First-principles data

1. AsRuSb (P21/c), (0 1 0) slab, slab thickness = 16.1 Å: PBEsol surface formation energy 1.4 J/m2
2. Ca2O4Sn (Pbam), (1 0 0) slab, slab thickness = 11.5 Å: MACE-MPA-0 (machine-learned potential) surface formation energy 1.5 J/m2
3. AgMgPdY (F-43m), (1 1 0) slab, slab thickness = 7.2 Å: r2SCAN surface formation energy 1.0 J/m2
4. Al2GaP2Sb (Cm), (0 1 0) slab, slab thickness = 6.0 Å: r2SCAN surface formation energy 0.8 J/m2
5. Cr2O3 (Immm), (0 1 0) slab, slab thickness = 5.8 Å: PBEsol+U (remark: not the ground state; doubtful: it includes the strain energy of another functional's geometry) surface formation energy 1.4 J/m2
6. CdInAsS (R3m), (11-20) surface, 12.7 Å film: HISS (remark: doubtful: it includes the strain energy of another functional's geometry) surface formation energy 0.5 J/m2
7. ordered Zr0.5Ti0.5O2 (I41md), (1 1 0) slab, slab thickness = 4.7 Å: HSE06 surface formation energy 0.9 J/m2
8. ordered InTe0.4Se0.4S0.2 (R3m), (11-20) slab, slab thickness = 6.2 Å: SevenNet-l3i5 (machine-learned potential) surface formation energy 0.2 J/m2
9. AlGeNi (F-43m), (1 1 0) slab, slab thickness = 7.9 Å: HSEsol (remark: doubtful: it includes the strain energy of another functional's geometry) surface formation energy 1.7 J/m2
10. PdRuZr2 (P4/mmm), (1 1 0) slab, slab thickness = 4.6 Å: WC (remark: doubtful: it includes the strain energy of another functional's geometry) surface formation energy 1.6 J/m2
11. Ag3CuIn3 (P63/mmc), (10-10) slab, slab thickness = 14.4 Å: PET-OMAD-S (machine-learned potential) surface formation energy 0.7 J/m2
12. CoFe (Pm-3m), (1 1 0) slab, slab thickness = 4.0 Å: PET-OMat-S (machine-learned potential) surface formation energy 2.3 J/m2
13. C2CuNZr4 (R-3m), (11-20) slab, slab thickness = 6.6 Å: HSE06 (remark: doubtful: it includes the strain energy of another functional's geometry) surface formation energy 2.5 J/m2
14. Ni3Sc2Si (P63/mmc), (10-10) slab, slab thickness = 12.8 Å: HSE06 (remark: doubtful: it includes the strain energy of another functional's geometry) surface formation energy 1.9 J/m2
15. beta-N3Na, (10-10) slab, slab thickness = 8.4 Å: rev-vdW-DF2 (remark: doubtful: it includes the strain energy of another functional's geometry) surface formation energy 0.5 J/m2
16. AgInSe2 (Pna21), (1 0 0) slab, slab thickness = 3.7 Å: HSE06 surface formation energy 0.3 J/m2
17. InPtZn (F-43m), (1 1 0) slab, slab thickness = 8.7 Å: HSE06 (remark: doubtful: it includes the strain energy of another functional's geometry) surface formation energy 0.9 J/m2
18. TiTaO4 (P2/c), (010) surface, 16.9 Å film: r2SCAN surface formation energy 1.5 J/m2
19. IrPdCuGa (F-43m), (110) surface, 6.3 Å film: HISS (remark: doubtful: it includes the strain energy of another functional's geometry) surface formation energy 1.9 J/m2
20. Y2CuSe (Cmcm), (100) surface, 7.7 Å film: r2SCAN+D3(BJ) surface formation energy 1.5 J/m2
21. Cu6Al (R-3m), (10-11) surface, 11.2 Å film: WC (remark: doubtful: it includes the strain energy of another functional's geometry) surface formation energy 1.8 J/m2
22. AgMg6Pt2 (P-3m1), (10-11) slab, slab thickness = 14.4 Å: SevenNet-0 (machine-learned potential) surface formation energy 0.6 J/m2
23. ordered Sc0.5Ga0.25Al0.25N (C2/m), (0 1 0) slab, slab thickness = 4.6 Å: PBEsol surface formation energy 2.8 J/m2
24. Rh6Sc5Zr (Cmmm), (0 1 0) slab, slab thickness = 20.2 Å: HSE06 (remark: doubtful: it includes the strain energy of another functional's geometry) surface formation energy 1.7 J/m2
25. GeNi3 (Pmmn), (0 0 1) slab, slab thickness = 8.6 Å: r2SCAN surface formation energy 1.6 J/m2
26. BeGeAs2 (I-42d), (110) surface, 11.4 Å film: r2SCAN surface formation energy 0.9 J/m2
27. AlInSi2Sr3 (Imm2), (0 1 0) slab, slab thickness = 9.5 Å: LDA (remark: doubtful: it includes the strain energy of another functional's geometry) surface formation energy 1.0 J/m2
28. Pd3AgTe (P21/m), (010) surface, 7.1 Å film: PET-OMat-S (machine-learned potential) surface formation energy 0.7 J/m2
29. LaIrIn2 (Cmcm), (001) surface, 4.1 Å film: PBEsol surface formation energy 1.2 J/m2
30. WMo2Al8 (C2/m), (100) surface, 13.5 Å film: r2SCAN surface formation energy 2.5 J/m2
31. RaO (Fm-3m), (110) surface, 22.1 Å film: PET-MAD-S 1.6 (machine-learned potential) surface formation energy 0.6 J/m2
32. Ag4Cu (C2/m), (0 0 1) slab, slab thickness = 11.4 Å: EAM (force field) surface formation energy 1.1 J/m2